{"formula": "Ru", "sg": "Fm-3m, no. 225", "case": "Sn on Ru's site at the coherent twin boundary on (111)", "xc": "r2SCAN", "remark": "not checked against measurements; the reference site may not be converged", "segregation energy at the site closest to the fault plane (negative = bound) [eV]": 0.407, "minimum segregation energy among sites near the fault, negative if attractive [eV]": -0.044}